DFT results

Ac$_{2}$CoSnO$_{6}$ (space group C2/m) | r2SCAN+U shifted to the HSE06 gap | long-wavelength refractive index 2.06 | ε$_{inf}$ 4.23 | refractive index at 589 nm 2.09 | long-wavelength Δn 0.031 | birefringence (λ = 589 nm) 0.033 | Abbe value 39
ordered Mg$_{0.5}$Cd$_{0.5}$S (space group R$\bar{3}$m) | HSE06 hybrid DFT | calculated minimum vertical gap between the valence and conduction bands 2.62 eV | calculated energy gap including spin-orbit interaction 2.39 eV
Ba6NiRh (space group R-3) | r2SCAN meta-GGA | net magnetic moment μ 0.1 μ_B/atom
La$_{2}$Pd$_{3}$AgP$_{4}$ (space group P$\bar{4}$m2) | r2SCAN meta-GGA | nearest-neighbour Pd–P distance 2.42 Å | nearest-neighbour Ag–P distance 2.58 Å | nearest-neighbour La–P distance 3.20 Å
CeYPdSe3 (space group Cmcm) | r2SCAN meta-GGA | average Bader charge of Ce 1.77 e | average Bader charge of Y 1.91 e | average Bader charge of Pd -0.30 e | average Bader charge of Se -1.13 e
Fr$_{2}$CrS$_{2}$ (space group Ibam) | r2SCAN+rVV10 | electron effective mass m$_{e}$* along the c direction 3.0 m0 | effective mass of electrons along the crystallographic a axis 10 m0 | electron effective mass m$_{e}$* along the b direction 28 m0
Eu$_{2}$BiNbO$_{6}$ (space group C2/m) | r2SCAN meta-GGA | hull distance 146 meV/atom | cohesion energy 5.67 eV atom⁻¹ | crystallographic density D$_{x}$ 7.99 g/cm^3 | formation energy per atom including spin-orbit coupling -2.613 eV atom⁻¹
ZnTeF$_{6}$ (space group R$\bar{3}$) | r2SCAN meta-GGA | bandgap pressure coefficient α$_{P}$ 131 meV/GPa | calculated hydrostatic deformation potential of the gap (dE_g/dlnV) -2.01 eV | calculated volume deformation potential of the minimum direct band gap -0.84 eV | modulus of hydrostatic compression 15.3 GPa
Cu$_{5}$GeP (space group P4/mmm) | r2SCAN meta-GGA | bare plasma frequency ω$_{pl}$ 6.03 eV | root mean square (RMS) electron velocity on the Fermi surface 8.36 ×10⁵ m/s | ρ$_{0}$ × λ 11.6 ×10⁻¹⁶ Ω m² | minimum plasma frequency 5.55 eV | largest principal plasma frequency 6.25 eV | resistivity–mean free path product along the best axis 11.0 ×10⁻¹⁶ Ω m²
Sc$_{6}$WBi$_{2}$ (space group P$\bar{6}$2m) | r2SCAN meta-GGA | Bi 6p PDOS per atom integrated over occupied states 4.1 | Bi 6p-band center vs. E$_{F}$ (occupied states) -3.04 eV
Ba$_{4}$Ag$_{3}$Te (space group Pm) | r2SCAN meta-GGA | bulk modulus B$_{0}$ 24 GPa
AuSn$_{3}$Se$_{2}$ (space group I4/mmm) | r2SCAN+rVV10 | Au 5d PDOS per atom integrated over occupied states 9.6 | Au 5d-band center vs. E$_{F}$ (occupied states) -4.95 eV | Sn 5s PDOS per atom integrated over occupied states 1.8 | Sn 5s-band center vs. E$_{F}$ (occupied states) -6.64 eV | Sn 5p PDOS per atom integrated over occupied states 2.1 | Se 4p PDOS per atom integrated over occupied states 4.4